Calculated properties

[r2SCAN meta-GGA] amorphous In-Ga-Zn oxide (In:Ga:Zn = 4:1:1), O atom (bonded to 2 In, 1 Ga and 1 Zn; 2.79 Å from the defect) at an O vacancy (charge 0; the missing O was bonded to 3 In and 1 Ga; nearest metals Ga at 1.5 Å, In at 1.8 Å, In at 2.3 Å, In at 2.8 Å and In at 3.8 Å) (remark: not checked against measurements; a learned potential made the glass; with the core hole its sign may differ): initial-state O 1s binding-energy shift (relative to its element's mean in the defect-free film) = 0.18 eV, initial-state O 1s binding-energy shift (relative to the same atom without the defect) = 0.01 eV
[r2SCAN meta-GGA] amorphous In-Ga-Zn oxide (In:Ga:Zn = 1:3:2), O atom (bonded to 1 In, 1 Ga and 2 Zn; 2.45 Å from the defect) at an O vacancy holding one H (charge -1; as H on metal; the missing O was bonded to 3 Ga and 1 Zn; nearest metals Ga at 2.0 Å, Ga at 2.2 Å, Ga at 2.4 Å, Zn at 2.4 Å and Ga at 3.0 Å) (remark: not checked against measurements; a learned potential made the glass; it may ionize in a larger cell; metals trap two of the electrons, and in HSE06 such forms are almost never as stable as charge +1; includes a lasting rearrangement of the glass; without the cell's charged background, about 0.2 eV higher per unit of positive charge; with the core hole its sign may differ): initial-state O 1s binding-energy shift (relative to its element's mean in the defect-free film) = -0.37 eV, initial-state O 1s binding-energy shift (relative to the same atom without the defect) = -0.34 eV
[r2SCAN meta-GGA] amorphous phase of In-Ga-Zn-O with 3:1:2 cation stoichiometry, O atom (bonded to 3 In and 1 Zn; 2.54 Å from the defect) at interstitial H (charge -1; as H on metal; nearest metals Ga at 1.8 Å, In at 1.8 Å, Zn at 2.9 Å, In at 3.0 Å and In at 3.3 Å) (remark: not checked against measurements; a learned potential made the glass; usually not the lowest form at this charge; without the cell's charged background, about 0.2 eV higher per unit of positive charge; with the core hole its sign may differ): initial-state O 1s binding-energy shift (relative to its element's mean in the defect-free film) = -0.46 eV, initial-state O 1s binding-energy shift (relative to the same atom without the defect) = -0.32 eV
[r2SCAN meta-GGA] amorphous phase of In-Ga-Zn-O with 1:2:1 cation stoichiometry, O atom (bonded to 2 In, 1 Ga and 1 Zn; 3.77 Å from the defect) at interstitial H (charge +1; as a hydroxyl; nearest metals In at 2.7 Å, Ga at 2.9 Å, In at 2.9 Å, Ga at 3.2 Å and Ga at 3.3 Å) (remark: not checked against measurements; a learned potential made the glass; includes a lasting rearrangement of the glass; without the cell's charged background, about 0.2 eV higher per unit of positive charge; with the core hole its sign may differ): initial-state O 1s binding-energy shift (relative to its element's mean in the defect-free film) = -0.12 eV, initial-state O 1s binding-energy shift (relative to the same atom without the defect) = -0.52 eV
[r2SCAN meta-GGA] amorphous InGaZnO4 of low density (5.24 g/cm³), O atom (bonded to 2 In, 1 Ga and 1 Zn; 3.42 Å from the defect) at interstitial H (charge +1; as a hydroxyl; nearest metals In at 2.6 Å, In at 2.7 Å, Ga at 3.0 Å, Ga at 3.1 Å and Zn at 3.1 Å) (remark: not checked against measurements; a learned potential made the glass; without the cell's charged background, about 0.2 eV higher per unit of positive charge; with the core hole its sign may differ): initial-state O 1s binding-energy shift (relative to its element's mean in the defect-free film) = 0.14 eV, initial-state O 1s binding-energy shift (relative to the same atom without the defect) = 0.05 eV
[r2SCAN meta-GGA] amorphous In-Ga-Zn oxide (In:Ga:Zn = 10:1:1), O atom (bonded to 2 In and 2 Zn; 3.07 Å from the defect) at an O vacancy holding one H (charge -1; as H on metal; the missing O was bonded to 3 In and 1 Zn; nearest metals In at 1.7 Å, In at 2.0 Å, In at 2.3 Å, In at 3.5 Å and In at 3.9 Å) (remark: not checked against measurements; a learned potential made the glass; it may ionize in a larger cell; metals trap two of the electrons, and in HSE06 such forms are almost never as stable as charge +1; without the cell's charged background, about 0.2 eV higher per unit of positive charge; with the core hole its sign may differ): initial-state O 1s binding-energy shift (relative to its element's mean in the defect-free film) = 0.06 eV, initial-state O 1s binding-energy shift (relative to the same atom without the defect) = 0.07 eV
[r2SCAN meta-GGA] amorphous Ga-Zn oxide (Ga:Zn = 5:1), O atom (bonded to 3 Ga; to 4 Ga without the defect; 2.32 Å from the defect) at an O vacancy (charge 0; the missing O was bonded to 2 Ga and 2 Zn; nearest metals Zn at 1.6 Å, Ga at 1.6 Å, Zn at 2.2 Å, Ga at 2.3 Å and Ga at 3.2 Å) (remark: not checked against measurements; a learned potential made the glass; with the core hole its sign may differ): initial-state O 1s binding-energy shift (relative to its element's mean in the defect-free film) = -0.03 eV, initial-state O 1s binding-energy shift (relative to the same atom without the defect) = 0.15 eV
[r2SCAN meta-GGA] gallium zinc oxide (amorphous, 1 Ga per 5 Zn), O atom (neighbours Zn at 1.93 Å (which has 4 O), Zn at 1.94 Å (4 O), Zn at 1.96 Å (4 O), Zn at 2.06 Å (5 O); 3.55 Å from the defect) at an O vacancy (charge 0; the missing O was bonded to 4 Zn; nearest metals Zn at 1.5 Å, Zn at 1.6 Å, Zn at 2.3 Å, Zn at 2.4 Å and Zn at 3.6 Å) (remark: not checked against measurements; a learned potential made the glass; with the core hole its sign may differ): initial-state O 1s binding-energy shift (relative to its element's mean in the defect-free film) = -0.46 eV, initial-state O 1s binding-energy shift (relative to the same atom without the defect) = -0.46 eV
[r2SCAN meta-GGA] indium zinc oxide (amorphous, 1 In per 1 Zn), O atom (bonded to 3 In and 1 Zn; 2.80 Å from the defect) at an O vacancy (charge +2; the missing O was bonded to 2 In and 1 Zn; nearest metals In at 2.0 Å, In at 2.1 Å, Zn at 2.8 Å, Zn at 3.3 Å and Zn at 3.5 Å) (remark: not checked against measurements; a learned potential made the glass; without the cell's charged background, about 0.2 eV higher per unit of positive charge; with the core hole its sign may differ): initial-state O 1s binding-energy shift (relative to its element's mean in the defect-free film) = 0.46 eV, initial-state O 1s binding-energy shift (relative to the same atom without the defect) = 0.44 eV
[r2SCAN meta-GGA] amorphous phase of In-Ga-Zn-O with 1:1:4 cation stoichiometry, O atom (bonded to 4 Zn; 4.00 Å from the defect) at interstitial H (charge -1; as a hydroxyl; nearest metals Zn at 2.5 Å, In at 2.5 Å, Zn at 2.6 Å, Zn at 2.6 Å and In at 2.7 Å) (remark: not checked against measurements; a learned potential made the glass; it may ionize in a larger cell; metals trap two of the electrons, and in HSE06 such forms are almost never as stable as charge +1; includes a lasting rearrangement of the glass; without the cell's charged background, about 0.2 eV higher per unit of positive charge; with the core hole its sign may differ): initial-state O 1s binding-energy shift (relative to its element's mean in the defect-free film) = -0.28 eV, initial-state O 1s binding-energy shift (relative to the same atom without the defect) = 0.22 eV
[r2SCAN meta-GGA] amorphous In-Ga-Zn oxide (In:Ga:Zn = 2:1:1), O atom (bonded to 2 In and 1 Ga; 2.95 Å from the defect) at an O vacancy (charge 0; the missing O was bonded to 2 Ga and 1 Zn; nearest metals Ga at 1.4 Å, Ga at 1.5 Å, Zn at 2.1 Å, Ga at 2.8 Å and Ga at 3.7 Å) (remark: not checked against measurements; a learned potential made the glass; with the core hole its sign may differ): initial-state O 1s binding-energy shift (relative to its element's mean in the defect-free film) = -0.35 eV, initial-state O 1s binding-energy shift (relative to the same atom without the defect) = -0.15 eV
[r2SCAN meta-GGA] amorphous phase of In-Ga-Zn-O with 5:1:3 cation stoichiometry, O atom (bonded to 2 In and 2 Zn; 2.76 Å from the defect) at an O vacancy holding one H (charge +1; as H on metal; the missing O was bonded to 1 Ga and 2 Zn; nearest metals Ga at 1.8 Å, Zn at 2.0 Å, Zn at 2.3 Å, Zn at 2.9 Å and Zn at 3.2 Å) (remark: not checked against measurements; a learned potential made the glass; without the cell's charged background, about 0.2 eV higher per unit of positive charge; with the core hole its sign may differ): initial-state O 1s binding-energy shift (relative to its element's mean in the defect-free film) = 0.39 eV, initial-state O 1s binding-energy shift (relative to the same atom without the defect) = 0.15 eV